| Compound | Space group | Case | Method | Softest optical mode frequency at q = 0 (negative if unstable) [cm^-1] |
|---|---|---|---|---|
| LaScNi2Sn2 | P-3m1, No. 164 | +1.5% shear strain between [11-20] and [0001] | MACE-MPA-0 (machine-learned potential) | 59.92 |